First-principles data

We ran r2SCAN ΔSCF on Zn substituting for In paired with Mg substituting for In in c-In2O3 (charge 0, on the In site with 6 O at 2.13 to 2.23 Å, atom: Mg with 6 O at 2.04 to 2.12 Å, part of the defect) (remark: such values missed their lab check, which had only other elements; the frozen core may make Mg's shifts 10 to 20% too large) and found that its Mg 2p XPS chemical shift vs. Mg on the In site (q = -1) is 0.38 eV, its Mg 2p BE shift due to initial-state effects, relative to the Mg-on-In defect at q = -1 is 0.38 eV and its core-hole screening contribution to the Mg 2p binding-energy shift with respect to substitutional Mg_In with charge -1 is 0.00 eV.